{"formula": "SrMgAgSn2", "sg": "I-4m2", "xc": "WC", "density of states within about 0.2 eV of the Fermi level [states/eV per atom]": 0.219}
{"formula": "θ-TaN", "case": "+0.75% biaxial strain in the (10-10) plane", "xc": "r2SCAN", "density of states within about 0.2 eV of the Fermi level [states/eV per atom]": 0.027, "energy relative to the unstrained cell [meV/atom]": 3.004, "mean in-plane stress, positive in tension [GPa]": 5.942}
{"formula": "MnFeZn4", "sg": "P4/mmm", "xc": "WC", "density of states within about 0.2 eV of the Fermi level [states/eV per atom]": 0.482, "spin polarisation near the Fermi level [%]": -16.59, "largest spin moment on one atom [μB]": 2.595}
{"formula": "La2PtNiN", "sg": "P4/mmm", "xc": "PBEsol", "density of states within about 0.2 eV of the Fermi level [states/eV per atom]": 0.795, "shear modulus (Hill average) [GPa]": 37.39, "Young's modulus (Hill average) [GPa]": 101.4, "elastic constant C11 [GPa]": 178.3, "elastic constant C12 [GPa]": 76.57, "elastic constant C13 [GPa]": 76.32}
{"formula": "Sn3Pb3Si2", "sg": "P3m1", "xc": "PBEsol", "density of states within about 0.2 eV of the Fermi level [states/eV per atom]": 0.236, "shear modulus (Hill average) [GPa]": 17.21, "Young's modulus (Hill average) [GPa]": 45.38, "elastic constant C11 [GPa]": 64.37, "elastic constant C12 [GPa]": 32.74, "elastic constant C13 [GPa]": 24.99}
{"formula": "Ta3Mo5", "sg": "Fmmm", "case": "on the lattice of W3Mo5", "xc": "HSE06", "density of states within about 0.2 eV of the Fermi level [states/eV per atom]": 0.378}
{"formula": "Ti2Li", "sg": "I4/mmm", "xc": "HISS", "density of states within about 0.2 eV of the Fermi level [states/eV per atom]": 0.319, "mean Fermi velocity [10⁵ m/s]": 4.803}
{"formula": "Ge2SiC", "sg": "P-4m2", "case": "at 3 GPa", "xc": "PBEsol", "density of states within about 0.2 eV of the Fermi level [states/eV per atom]": 0.065}
{"formula": "VIrCo", "sg": "P63/mmc", "case": "-0.75% biaxial strain in the (0001) plane", "xc": "PBEsol", "density of states within about 0.2 eV of the Fermi level [states/eV per atom]": 0.718, "energy relative to the unstrained cell [meV/atom]": 2.956, "mean in-plane stress, positive in tension [GPa]": -5.208}
{"formula": "Mg2NiIr", "sg": "Fm-3m", "xc": "vdW-DF2", "density of states within about 0.2 eV of the Fermi level [states/eV per atom]": 0.447, "mean Fermi velocity [10⁵ m/s]": 5.955}
{"formula": "MgLaPtAu", "sg": "R3m", "xc": "BEEF-vdW", "density of states within about 0.2 eV of the Fermi level [states/eV per atom]": 0.493, "mean Fermi velocity [10⁵ m/s]": 5.662}
{"formula": "MoWGe4", "sg": "Cmmm", "xc": "r²SCAN+SOC", "density of states within about 0.2 eV of the Fermi level [states/eV per atom]": 0.185}
{"formula": "SrPd2As2", "sg": "I4/mmm", "xc": "SCAN", "density of states within about 0.2 eV of the Fermi level [states/eV per atom]": 0.380}
{"formula": "ZrAuCu", "sg": "I4mm", "xc": "r2SCAN", "density of states within about 0.2 eV of the Fermi level [states/eV per atom]": 0.526, "mean Fermi velocity [10⁵ m/s]": 2.314, "shear modulus (Hill average) [GPa]": 36.39, "Young's modulus (Hill average) [GPa]": 100.9, "elastic constant C11 [GPa]": 158.3, "elastic constant C12 [GPa]": 146.5}
{"formula": "ZrCuIn", "sg": "P63/mmc", "xc": "LDA", "density of states within about 0.2 eV of the Fermi level [states/eV per atom]": 0.301}
{"formula": "blue gold (AuIn2)", "xc": "r2SCAN", "density of states within about 0.2 eV of the Fermi level [states/eV per atom]": 0.330, "mean Fermi velocity [10⁵ m/s]": 12.17}
{"formula": "LiAgCu", "sg": "P3m1", "xc": "HSE06", "density of states within about 0.2 eV of the Fermi level [states/eV per atom]": 0.242, "mean Fermi velocity [10⁵ m/s]": 12.38}
{"formula": "Zr2Se", "sg": "P63/mmc", "case": "+1% biaxial strain in the (11-20) plane", "xc": "PBEsol", "density of states within about 0.2 eV of the Fermi level [states/eV per atom]": 0.549, "energy relative to the unstrained cell [meV/atom]": 2.888, "mean in-plane stress, positive in tension [GPa]": 2.119}
{"formula": "MgLaAg2", "sg": "R-3m", "xc": "PBEsol", "density of states within about 0.2 eV of the Fermi level [states/eV per atom]": 0.775, "mean Fermi velocity [10⁵ m/s]": 4.559, "shear modulus (Hill average) [GPa]": 22.51, "Young's modulus (Hill average) [GPa]": 59.93, "elastic constant C11 [GPa]": 101.0, "elastic constant C12 [GPa]": 48.00}
{"formula": "SrMn2Sb2", "sg": "P-3m1", "xc": "r2SCAN", "remark": "not the ground state; doubtful: it relaxed to a cell whose proportions differ from the given one's by over 8%", "density of states within about 0.2 eV of the Fermi level [states/eV per atom]": 0.247, "spin polarisation near the Fermi level [%]": -59.27, "largest spin moment on one atom [μB]": 4.406}
{"formula": "SrPd2Al3", "sg": "P6/mmm", "xc": "LAK", "density of states within about 0.2 eV of the Fermi level [states/eV per atom]": 0.534}
{"formula": "Ca2CuO4", "sg": "I4/mmm", "xc": "r2SCAN", "density of states within about 0.2 eV of the Fermi level [states/eV per atom]": 0.254}
{"formula": "InSnSb", "sg": "P63mc", "case": "+2.4% uniaxial strain along [0001]", "xc": "HSE06", "density of states within about 0.2 eV of the Fermi level [states/eV per atom]": 0.356, "energy relative to the unstrained cell [meV/atom]": 2.617, "uniaxial stress, positive in tension [GPa]": 1.082}
{"formula": "ZrAgSn", "sg": "I4mm", "case": "on the lattice of ZrAgAl", "xc": "r2SCAN", "density of states within about 0.2 eV of the Fermi level [states/eV per atom]": 0.492, "mean Fermi velocity [10⁵ m/s]": 5.164, "Drude plasma energy (mean over directions) [eV]": 4.776, "Drude plasma energy (in the basal plane) [eV]": 5.310, "Drude plasma energy (along c) [eV]": 3.471, "resistivity times mean free path, ρλ (mean over directions) [10⁻¹⁶ Ω m²]": 12.83}
{"formula": "Ba2As", "sg": "I4/mmm", "case": "+3% biaxial strain in the (100) plane", "xc": "HSE06", "density of states within about 0.2 eV of the Fermi level [states/eV per atom]": 0.347, "energy relative to the unstrained cell [meV/atom]": 14.90, "mean in-plane stress, positive in tension [GPa]": 2.011}
{"formula": "TaRh", "sg": "P4/mmm", "xc": "r2SCAN", "density of states within about 0.2 eV of the Fermi level [states/eV per atom]": 0.716, "mean Fermi velocity [10⁵ m/s]": 6.482}
{"formula": "TiVSi", "sg": "P4/nmm", "case": "+1% uniaxial strain along [100]", "xc": "AM05", "density of states within about 0.2 eV of the Fermi level [states/eV per atom]": 0.513, "energy relative to the unstrained cell [meV/atom]": -0.152, "uniaxial stress, positive in tension [GPa]": -0.388}
{"formula": "Hf2ScN", "sg": "P63/mmc", "case": "+1.2% uniaxial strain along [11-20]", "xc": "TASK", "density of states within about 0.2 eV of the Fermi level [states/eV per atom]": 0.614}
{"formula": "TiPdPtAu", "sg": "I-4m2", "xc": "PBEsol", "density of states within about 0.2 eV of the Fermi level [states/eV per atom]": 0.392, "mean Fermi velocity [10⁵ m/s]": 4.811, "shear modulus (Hill average) [GPa]": 88.15, "Young's modulus (Hill average) [GPa]": 233.0, "elastic constant C11 [GPa]": 282.1, "elastic constant C12 [GPa]": 189.2}
{"formula": "ZrMoN", "sg": "P4/nmm", "xc": "PBEsol", "density of states within about 0.2 eV of the Fermi level [states/eV per atom]": 0.424, "shear modulus (Hill average) [GPa]": 146.2, "Young's modulus (Hill average) [GPa]": 370.0, "elastic constant C11 [GPa]": 470.7, "elastic constant C12 [GPa]": 163.6, "elastic constant C13 [GPa]": 152.7}
{"formula": "Hf2Sn2O", "sg": "P-3m1", "xc": "LDA", "density of states within about 0.2 eV of the Fermi level [states/eV per atom]": 0.476}
{"formula": "Co2NiAl", "sg": "P4/mmm", "case": "at 6 GPa", "xc": "BEEF-vdW", "density of states within about 0.2 eV of the Fermi level [states/eV per atom]": 1.158, "mean Fermi velocity [10⁵ m/s]": 1.857, "spin polarisation near the Fermi level [%]": -78.27, "largest spin moment on one atom [μB]": 1.378}